According to PBEsol, KLaSn2O6 [P4/mmm] (remark: doubtful) has a lowest zone-center optical phonon frequency (negative if imaginary) of 35.57 cm⁻¹. At the PBEsol level, NaCuHfSe3 [Pnma] (+1.2% uniaxial strain along [001]) shows a longest Se–X distance (X = first-shell neighbor) of 2.977 Å and a mean strain normal to the load axis of -0.330 %. At the PBEsol level, Ge2SSe [Pmm2] shows a D$_{calc}$ of 5.140 g/cc, a mean nearest-neighbour (NN) spacing of 2.585 Å, an a-axis length of 3.829 Å, a unit-cell parameter b of 5.475 Å, a c-axis lattice parameter of 3.949 Å and a ⟨d$_{NN}$⟩ (Ge site, 6-fold coordination) of 2.753 Å. According to MACE-MPA-0+D3(BJ) (machine-learned potential), monoclinic tantalum niobium phosphide (TaNb$_{2}$P$_{3}$) [Cm] has a volume per atom of 15 Å³/atom. At the PET-OMat-S (machine-learned potential) level, orthorhombic GdFePt intermetallic [Imma] (+2.4% biaxial strain in the (001) plane, other dimensions held) shows an elastic strain energy of 16.90 meV/atom and an average in-plane normal stress (+ tensile, − compressive) of 5.899 GPa. At the r2SCAN level, monoclinic Ti$_{2}$W$_{3}$Cu intermetallic [C2] shows a DOS near E$_{F}$ (about ±0.2 eV) of 0.970 states/eV per atom. At the PBE level, Ba2CuCrF8 [Fmmm] (+0.75% biaxial strain in the (100) plane) shows an a-axis length of 8.700 Å, a unit-cell parameter b of 8.594 Å, a c-axis lattice parameter of 11.27 Å, a D$_{calc}$ of 4.274 g/cc, a mean nearest-neighbour (NN) spacing of 2.077 Å and a minimum first-shell distance around F of 1.937 Å. At the PET-OMAD-S (machine-learned potential) level, tetragonal titanium tantalum niobium nitride (TiTa$_{2}$Nb$_{2}$N$_{5}$) [I4/mmm] shows a polycrystalline shear modulus in the Voigt-Reuss-Hill approximation of 140.2 GPa, a polycrystalline Young's modulus (Hill) of 364.2 GPa, a second-order elastic constant C$_{11}$ of 477.6 GPa, a second-order elastic constant C$_{12}$ of 316.6 GPa, a second-order elastic constant C$_{13}$ of 135.5 GPa and a second-order elastic constant C$_{33}$ of 590.9 GPa. According to PET-OMAD-S (machine-learned potential), monoclinic zirconium tantalum carbide (ZrTa$_{5}$C$_{6}$) [P2/m] (remark: without LO-TO splitting) has a highest Γ-point phonon frequency of 690 cm⁻¹. According to PBE, hexagonal Ti [P6/mmm] (at 4 GPa) (remark: doubtful: the average over energy may be far from the value at the Fermi level itself, and can even change the other way) has a DOS near E$_{F}$ (about ±0.2 eV) of 0.956 states/eV per atom. According to B3LYP, rhombohedral Ge1 Se1 Sn1 Te1 [R3m] (+3% biaxial strain in the (0001) plane) (remark: doubtful: the step to a band edge, which was taken from another method's bands, may not hold here) has a theoretical band-gap energy of 0.8 eV. According to SevenNet-l3i5 (machine-learned potential), rhombohedral C1 Ge1 Pb2 [R3m] has an enthalpy of formation of 0.5 eV/atom. According to PET-MAD-S 1.6 (machine-learned potential), W6AlSiC4 [P-6m2] (remark: without LO-TO splitting) has a highest Γ-point phonon frequency of 672 cm⁻¹. At the PBEsol level, cubic C1 Hf4 N3 [Pm-3m] (-0.5% biaxial strain in the (001) plane) shows a DOS near E$_{F}$ (about ±0.2 eV) of 0.267 states/eV per atom, an elastic strain energy of 1.435 meV/atom and an average in-plane normal stress (+ tensile, − compressive) of -3.541 GPa. According to PBE, CuAu-ordered Ga$_{2}$AsP [P-4m2] (+2% biaxial strain in the (001) plane) has a volume per atom of 23 Å³/atom. According to r²SCAN+D3(BJ)-ATM, rhombohedral Al2 B1 In1 Sb4 [R3m] (remark: doubtful) has a DOS near E$_{F}$ (about ±0.2 eV) of 0.052 states/eV per atom.